Task: estimate the DFT-r2SCAN result for tetragonal Ba2Sb (No. 139) (uniaxial strain ∥ [110]: -1.5%).
Answer: volume per atom 43.2 A^3/atom